DFT results

With r2SCAN+D3(BJ), we obtain for monoclinic digallium pentatelluride (Ga$_{2}$Te$_{5}$) in C2/m a mean Te NN distance of 2.702 angstrom.